NaSrSb (P-62m) | r2SCAN | CBM effective mass 0.28 m0
SrCdSn2O6 (R3) | r2SCAN | CBM effective mass 0.28 m0
Cd2SnSe3 (R3m) | r2SCAN | CBM effective mass 0.21 m0
GaGeTe3 (R-3) | r2SCAN+rVV10 | CBM effective mass 0.41 m0
Sr2LaH7 (Immm) | r2SCAN+rVV10 | CBM effective mass 1.05 m0
InBr (P4/nmm) | r2SCAN | CBM effective mass 0.26 m0
Rb2Sn2O3 (R-3m) | r2SCAN | CBM effective mass 0.47 m0
NaCrO2 (I41/amd) | r2SCAN+U+rVV10 | CBM effective mass 0.95 m0
Y2O2Te (I4/mmm) | r2SCAN+rVV10 | CBM effective mass 1.62 m0
CuZn4PS3 (P3m1) | r2SCAN | CBM effective mass 0.19 m0
MgZrNi2Bi2 (I-42d) | r2SCAN+rVV10 | CBM effective mass 0.75 m0
Mg2NiH4 (P41212) | r2SCAN, without spin-orbit coupling | CBM effective mass 0.73 m0
Cu2SnS2 (P-3m1) | r2SCAN | CBM effective mass 0.16 m0
wolframite-type FeVO4 (P2/c) | r2SCAN+U | CBM effective mass 3.98 m0
AgI (Cmcm) | r2SCAN+rVV10 | CBM effective mass 0.22 m0; vs lab value: AgI (phase not stated): electron mass = 0.53 m_e (weighted average over directions)
alpha-GeSe (Pnma) | r2SCAN+D4 | CBM effective mass 0.28 m0
PbSn(CN2)2 (Pmc21) | r2SCAN+rVV10 | CBM effective mass 0.68 m0
Cd3ZnGe4O12 (I41/a) | r2SCAN | CBM effective mass 0.27 m0
KBa2Ta3O10 (Amm2) | r2SCAN | CBM effective mass 0.45 m0
WSeS (P-6m2) | r2SCAN | CBM effective mass 0.46 m0
MgZnAs4 (F222) | r2SCAN+rVV10 | CBM effective mass 0.21 m0
Sb2(AsO4)(PO4) (P-1) | r2SCAN | CBM effective mass 1.84 m0
Pb3Ti2O7 (Imm2) | r2SCAN | CBM effective mass 2.30 m0
Pb2WO5 (C2/m) | r2SCAN | CBM effective mass 0.93 m0
SmMn3Sb3 (Cmcm) | r2SCAN | CBM effective mass 0.64 m0
RbCa2Ta3O10 (P4/mmm) | r2SCAN | CBM effective mass 0.44 m0
In4GeSiS4 (P21/m) | r2SCAN | CBM effective mass 0.25 m0
RbNaPb2O3 (R32) | r2SCAN | CBM effective mass 0.59 m0
CaFeO2 (P-4m2) | r2SCAN+rVV10 | CBM effective mass 0.34 m0
Rb2AgAsCl6 (Fm-3m) | r2SCAN | CBM effective mass 0.35 m0
CaSnN2 (P63/mmc) | r2SCAN | CBM effective mass 0.22 m0
Pb2MoO5 (C2/m) | PBEsol | CBM effective mass 1.08 m0